## Cd2MgSeTe2 [Cm, No. 8]
DFT-r2SCAN results
cell volume per atom: 32 Å3/atom